As measured, undoped AgInS2 (chalcopyrite, I-42d) has a band gap of 1.9 eV (direct, at unspecified low temperature, electroreflectance). RS-DDH predicts that Nb(In) in chalcopyrite silver indium sulfide (1 out of 10) has a calculated widest band gap in the vicinity of the Fermi level of 0.824 eV, a calculated gap between the highest occupied and lowest unoccupied levels of 0.477 eV, a total spin moment per cell of 2 μ_B and a largest on-site spin moment of 1.198 μ_B.
MS2 gives neutral V(Hf) in ordered Hf0.5Ti1.5P [I4mm] (30-atom cell, μ_i = μ_i(pure element)) (remark: doubtful: it includes the strain energy of another functional's geometry) a formation energy of 3.68 eV.
r²SCAN+rVV10 gives S4SnV [Imma] a calculated E_g of 0.00 eV.
DFT (r2SCAN) gives V substituting for Pd in PdAl [P213] (6.25% V) a cell parameter a of 4.877 Å, a ⟨d⟩ from the doped site to its 13 NNs of 2.810 Å and a ΔV_atom/V_atom of 0.787 %.
hybrid DFT (HSE06) gives the (11-20) surface of Mg4ZnSe5 [R3m] (6.2 Å film) an ionization energy of 6.53 eV.
HSE06+D3(BJ) predicts that a neutral Zn interstitial in Cd2Sn3ZnO6 [Cm] (24-atom cell, from the pure elements) (remark: doubtful: it includes the strain energy of another functional's geometry) has a formation energy of 1.19 eV.
In the lab, USb (Fm-3m) shows a band gap of 0 eV (NaCl type, metallic, no gap). HISS gives USb [Fm-3m] a calculated E_g of 0.00 eV.
DFT (r2SCAN) gives a (100)-oriented Ag4Cu3 surface [I4mm] (4.2 Å thick film) a surface energy σ of 1.26 J/m².
DFT-PBEsol predicts that InBP2 [P3m1] has a stiffness matrix element C33 of 261.0 GPa, a stiffness matrix element C44 of 33.69 GPa, a Voigt-Reuss-Hill Poisson ratio ν_VRH of 0.315, a Vickers hardness H_V from an empirical formula of 5.592 GPa, a longitudinal acoustic velocity (polycrystalline average) of 5.584 km/s and an isotropic aggregate V_S of 2.902 km/s.
DFT (r2SCAN) predicts that Lu(Y) in MgP3Rh4Y2 [C222] (1 out of 6) has a DOS near E_F (about ±0.4 eV) of 0.405 states/eV per atom.
PBEsol+D3 gives neutral N(i) in Mg2N2Sr [P4mm] (30 atoms per supercell) a total spin moment per cell of 1 μ_B and a largest on-site spin moment of 0.395 μ_B.
PBEsol+DMFT predicts that FeMnSi [P-62m] has a maximum PM-phase persistent d-shell moment of 2.562 μ_B and a largest instantaneous d-shell magnetic moment of 2.957 μ_B.
HISS+SOC gives PtB [I4/mmm] a calculated E_g of 0.00 eV.
optB86b-vdW predicts that BiMnS2 [C2/m] has a magnetic moment per atom of 0.51 Bohr magnetons per atom.
rVV10 predicts that a sheet of Hf2SeTe3 [Pm] (3 layers) has an electron work function of 4.92 eV.
OFR2 gives C3Cr2Y2 [C2/m] a DOS near E_F (about ±0.4 eV) of 0.615 states/eV per atom.